DFT results

When an ordered monolayer of the phosphonic acid C7H9O3P (R-PO(OH)2 → RPO3H* + ½ H2, R = benzyl) on bare Al(111) is calculated with BEEF-vdW on rev-vdW-DF2 geometries (remark: this kind of calculation missed its lab check), the coverage Γ of lowest E per molecule (tested at 3.63, 4.15 and 4.84) is 3.63 molecules/nm².